DFT results

Cu2Ga3 in P-3m1, +0.75% uniaxial strain along [0001]
functional: HSE06
mean atomic volume: 15 Å³ per atom

CaHfSi2O7 in C2
functional: SevenNet-0+D3(BJ) (machine-learned potential)
mean atomic volume: 12 Å³ per atom

HfCr2SiC4 in P3m1
functional: WC
mean atomic volume: 11 Å³ per atom

AgSn2 in P63/mmc
functional: PBEsol
mean atomic volume: 23 Å³ per atom